First-principles data

Calculations on KLaZr2O6 (space group Amm2, #38) with r²SCAN yield a hole mass (harmonic mean over directions) of 1.459 m_e.
Calculations on Mg2GaVP4 (space group I-4, #82) with PET-OMAD-S (machine-learned potential) yield an elastic constant C44 of 17.68 GPa, a Poisson's ratio (Hill average) of 0.383, a longitudinal speed of sound in a polycrystal of 5.702 km/s, a transverse speed of sound in a polycrystal of 2.480 km/s and an elastic Debye temperature of 298.1 K.